Computed values

compound	space group	system	method	computed band gap Eg [eV]	experimental value
Na2LiRhH6	Fm-3m	-	PBEsol+DMFT	2.86	-
Mo2GeSi3	P4/nmm	-	HSE	0.00	-
ZrCuGa5	P4/mmm	-	HSE	0.00	-
TaW2	Cmmm	-	HISS+SOC	0.00	-
MgAl2ZrO6	P-3m1	-	HSE	3.20	-
AgBi3O6	P2/m	-	HSE	1.51	-
BeCd2O3	Imm2	keeping the BeMg2O3 lattice	GGA-PBEsol	0.67	-
21R-SiC	R3m	-	DD-r2SCANH	3.10	band gap 2.86 eV (21R, exciton energy gap, at 4.2 or 6 K)
HfSi3C4	P-4m2	-	GFN1-xTB (tight binding)	1.03	-
CdZnS2	P-4m2	-0.8% uniaxial strain parallel to [001]	DSH	2.99	-
CsHS	P21/m	-	SOGGA	3.06	-
Cd2Mg2SSe3	P3m1	-	HSE12	2.56	-
HfZr2TiO8	Cmm2	-	HSE	4.28	-
Pb2CdS2Se	I4/mmm	-	r²SCAN	0.32	-
NaZnSb	F-43m	-	CAM-B3LYP	3.02	-
SrCa	R-3m	-	SOGGA11	0.00	-